Crystal & Space group & Case & Functional & Remark & Near-Fermi-level density of states (DOS, window half-width ≈ 0.2 eV) [states/eV per atom] \\
\hline
Sr$_3$AgIn & - & film, in (001) orientation,, thickness ≈ 11 Å, indexed as {110} in the underlying tetragonal cell, Ga substituted for the outermost In & HSE06 & doubtful & 0.733 \\
monoclinic TiNiAl$_6$ & C2/m & (010)-oriented surface, 9.8 Å thick film & r2SCAN & - & 0.532 \\
tetragonal Ti$_4$WGe$_3$ & I4/mcm & (101)-oriented surface, 9.0 Å thick film & HSE06 & - & 0.544 \\
tetragonal LaPt$_2$ZnSi & P4/nmm & - & HSE06 & - & 0.576 \\